First-principles data

Mg₃Zr₂Hf (space group No. 139) was studied in GGA-PBEsol, where its electronic DOS in a window of about ±0.4 eV centered on the Fermi energy equals 0.746 states/eV per atom. Within WC, Pb₂Zr (space group No. 70) is found to have an electronic DOS in a window of about ±0.4 eV centered on the Fermi energy of 0.647 states/eV per atom.